HfCoNiSi3 (R3m), neutral Si vacancy (next to 3 Co and 1 Ni), 24-atom cell by DFT-PBEsol -> average DOS within approximately ±0.4 eV of the Fermi level 0.524 states/eV per atom
rhombohedral AlBa2Pt (R3m) by DFT-PBEsol -> E_f -0.56 eV per atom
tetragonal Rb2PdI6 (rubidium hexaiodopalladate(IV)) (I4/m), (101)-oriented surface, 6.3-Å-thick slab by DFT-PBEsol -> calculated minimum direct energy gap 0.449 eV
BaCd, (110) surface slab, roughly 9 Å in thickness, outermost Ba sites occupied by Sr by DFT-PBEsol -> work function 2.92 eV
monoclinic Pb5S3SeSnTe2 (Cm) by DFT-PBEsol -> atomic volume 28.2 Å3/atom
TiWCu (P4/nmm), (100) surface, 7.8 Å film by r2SCAN+D3(BJ) -> E_surf 3.44 J/m²
Al5P2Sb3 (R3m), (11-20) surface, 4.2 Å film by DFT-r2SCAN -> E_surf 0.52 J/m²
orthorhombic AsLaPd (Cmcm) by optB86b-vdW (remark: doubtful: the average over energy may be far from the value at the Fermi level itself, and can even change the other way) -> average DOS within approximately ±0.4 eV of the Fermi level 0.484 states/eV per atom
Pt5Zn3 (Cmmm) by SCAN -> average DOS within approximately ±0.4 eV of the Fermi level 0.475 states/eV per atom
hexagonal Nb3S6Ti (P6_322), N incorporated on the S sublattice (N_{S}), substituted fraction x = 1/24 by DFT-PBEsol -> substitution energy 0.62 eV
monoclinic Al2GaPSb2 (Cm), Si incorporated on the P sublattice (Si_{P}), substituted fraction x = 1/6 by DFT-r2SCAN -> substitution energy 1.94 eV
rhombohedral Ag2BaIn4Rh (R-3m), (11-20)-oriented surface, 11.5-Å-thick slab by DFT-PBEsol -> E_surf 0.71 J/m²
monoclinic ZnMoO4 (zinc molybdenum oxide) (P2_1/c) by HSE12 -> calculated minimum direct energy gap 6.458 eV [experiment: ZnMoO4 (wolframite, P2/c): band gap 3.22 eV]
rhombohedral F6NiPd (R-3), (10-10)-oriented surface, 7.1-Å-thick slab by BEEF-vdW -> largest single-site spin moment (m_max) 1.707 μ_B
trigonal AuCuSn2 (P3m1) by r2SCAN+SOC -> average DOS within approximately ±0.4 eV of the Fermi level 0.329 states/eV per atom
Zr2Ta2Rh (I4/mmm), (110) surface, 7.0 Å film by BEEF-vdW -> average DOS within approximately ±0.2 eV of the Fermi level 1.190 states/eV per atom
TaTi5O12 (C2/m), S substituting for O (site 2 of 5), 1 in 24 by BEEF-vdW (remark: doubtful: it includes the strain energy of another functional's geometry) -> substitution energy 4.32 eV
monoclinic As2Bi4La3Te2Y5 (Cm) by optB88-vdW -> calculated energy band gap 0.00 eV
Ta3V3SiGe2 (P-62m) by DFT-PBEsol -> VRH Poisson's ratio 0.306, v_L (polycrystal) 5.440 km s⁻¹, v_t (polycrystal) 2.874 km s⁻¹, Θ_D (elastic) 390.2 K
Ba4Sr5Ir (I4/mmm), neutral Ir interstitial, 30-atom cell by vdW-DF-cx -> average DOS within approximately ±0.4 eV of the Fermi level 0.829 states/eV per atom
CaTlTeI, sheet by DFT-PBEsol (remark: doubtful) -> ionization potential (IP) 5.96 eV
β-Nb2C (P-31m) by DFT-HSE06 -> average DOS within approximately ±0.2 eV of the Fermi level 0.329 states/eV per atom
trigonal Co3GeMn2 (P-3m1) by PBEsol+DMFT -> maximum dynamically screened moment of a d shell in the paramagnetic state 3.361 μ_B, maximum instantaneous local moment of a d shell 3.556 μ_B
Sn2F3Cl (P213), Se substituting for Cl, 1 in 4 by DFT-r2SCAN -> unit-cell edge length a 7.807 Å, ⟨d_NN⟩ (dopant site, 15-fold coordination) 3.259 Å, relative change in volume per atom -0.802 %